Simulation summary

## NiCo4Fe5 (P4/m), shear strain of +4.5% between the [100] and [001] directions
PBEsol+DMFT results
largest local d moment surviving at long times in the paramagnet: 2.318 μB
largest instantaneous d-shell moment m_inst: 2.616 μB

## IrCrTe (Cmcm)
PBEsol+DMFT results
largest local d moment surviving at long times in the paramagnet: 0.236 μB
largest instantaneous d-shell moment m_inst: 2.004 μB
mass enhancement factor: 1.248

## Al5Ni2Ti (P2/m)
PBEsol+DMFT results
largest local d moment surviving at long times in the paramagnet: 0.165 μB
largest instantaneous d-shell moment m_inst: 1.632 μB
mass enhancement factor: 1.207

## Ni4Pt2Fe3Mn3 (P2/m)
PBEsol+DMFT results
largest local d moment surviving at long times in the paramagnet: 3.475 μB
largest instantaneous d-shell moment m_inst: 3.648 μB

## cubic Laves phase Mn2Zr
PBEsol+DMFT results
largest local d moment surviving at long times in the paramagnet: 0.867 μB
largest instantaneous d-shell moment m_inst: 2.210 μB
mass enhancement factor: 1.912

## Mg4FeHf (F-43m)
PBEsol+DMFT results
remark: not the ground state
largest local d moment surviving at long times in the paramagnet: 1.672 μB
largest instantaneous d-shell moment m_inst: 2.367 μB

## Ga2HgRhSr (P4/mmm), lattice fixed to that of SrCoHgGa2
PBEsol+DMFT results
largest local d moment surviving at long times in the paramagnet: 0.041 μB
largest instantaneous d-shell moment m_inst: 1.090 μB
mass enhancement factor: 1.021

## PdMnZr4P2 (Pm)
PBEsol+DMFT results
largest local d moment surviving at long times in the paramagnet: 1.264 μB
largest instantaneous d-shell moment m_inst: 2.321 μB
mass enhancement factor: 1.567

## CuAgF3 (Pm-3m)
PBEsol+DMFT results
largest local d moment surviving at long times in the paramagnet: 0.955 μB
largest instantaneous d-shell moment m_inst: 0.978 μB

## AgMnSi (P4/nmm)
PBEsol+DMFT results
largest local d moment surviving at long times in the paramagnet: 2.174 μB
largest instantaneous d-shell moment m_inst: 2.738 μB

## ScCo2C (P6222)
PBEsol+DMFT results
largest local d moment surviving at long times in the paramagnet: 0.201 μB
largest instantaneous d-shell moment m_inst: 1.425 μB
mass enhancement factor: 1.399

## CsFeO2 (Fd-3m)
PBEsol+DMFT results
remark: not the ground state
largest local d moment surviving at long times in the paramagnet: 4.618 μB
largest instantaneous d-shell moment m_inst: 4.652 μB

## In2FeS4 (I-4), biaxially strained by -0.5% in the (110) plane
PBEsol+DMFT results
largest local d moment surviving at long times in the paramagnet: 3.419 μB
largest instantaneous d-shell moment m_inst: 3.485 μB

## CoFe5MnGe (P2/m)
PBEsol+DMFT results
largest local d moment surviving at long times in the paramagnet: 2.978 μB
largest instantaneous d-shell moment m_inst: 3.282 μB

## CuNi2Ru3 (P4mm), lattice fixed to that of Co3Ni2Cu
PBEsol+DMFT results
largest local d moment surviving at long times in the paramagnet: 0.167 μB
largest instantaneous d-shell moment m_inst: 1.546 μB
mass enhancement factor: 1.307

## Co3MnHf2 (R-3m), biaxially strained by -1% in the (0001) plane
PBEsol+DMFT results
largest local d moment surviving at long times in the paramagnet: 1.570 μB
largest instantaneous d-shell moment m_inst: 2.450 μB
mass enhancement factor: 2.201